Computed values

* a-P0.8Ta0.2O2.5/4H-SiC: r2SCAN with hybrid band edges (remark: a learned potential made the glass) hole injection barrier 1.197 eV
* NbNi gate electrode on a-ZrO2: r2SCAN with HSE06 band edges (remark: a learned potential made the glass; doubtful) Schottky barrier Φ_p 3.897 eV
* a-B0.8Ca0.2O1.4/4H-SiC: r2SCAN with hybrid band edges (remark: a learned potential made the glass) hole injection barrier 2.661 eV
* crystalline HfZrC2 gate electrode on a-Al2O3, interfacial oxygen 7 nm⁻²: r2SCAN with HSE06 band edges (remark: a learned potential made the glass; doubtful) Schottky barrier Φ_p 4.298 eV
* largely disordered Ni3Hf gate electrode on a-HfO2, interfacial oxygen 4.5 nm⁻²: r2SCAN with HSE06 band edges (remark: a learned potential made the glass; doubtful) Schottky barrier Φ_p 3.921 eV
* Au3Zn on amorphous HfO2: r2SCAN with HSE06 band edges (remark: a learned potential made the glass; doubtful) Schottky barrier Φ_p 3.444 eV
* a-Hf0.9Zr0.1O2/4H-SiC: r2SCAN with hybrid band edges (remark: a learned potential made the glass) hole injection barrier 2.053 eV
* Co3Hf gate electrode on a-ZrO2: r2SCAN with HSE06 band edges (remark: a learned potential made the glass; doubtful) Schottky barrier Φ_p 3.905 eV